DFT results

Q: What does PET-OMat-S (machine-learned potential) give for HfTaZr2Nb2N6 in P3m1, No. 156 (superlattice with 1/1 periodicity)?
A: The E_form is -1.4 eV per atom.